r²SCAN+rVV10 run on polar orthorhombic (Pca21) HfO2 with Pr on 6.25% of the cation sites and compensating vacancies on 1.56% of the O sites, stress-free, one quasi-random Hf30Pr2O63 cell finished: average effective coordination number of Pr = 6.5, mean bond length of praseodymium atoms = 2.358 Å, average effective coordination number of Hf = 6.6, mean bond length of hafnium atoms = 2.129 Å, average effective coordination number of O = 3.3, mean bond length of oxygen atoms = 2.134 Å
r²SCAN+rVV10 run on Pr-doped monoclinic ZrO2 (P21/c) with Pr on 6.25% of cation sites and charge-compensating vacancies on 1.56% of O sites, fully relaxed Zr30Pr2O63 supercell, one special quasi-random structure finished: average effective coordination number of Pr = 6.3, mean bond length of praseodymium atoms = 2.336 Å, average effective coordination number of Zr = 6.6, mean bond length of zirconium atoms = 2.142 Å, average effective coordination number of O = 3.4, mean bond length of oxygen atoms = 2.148 Å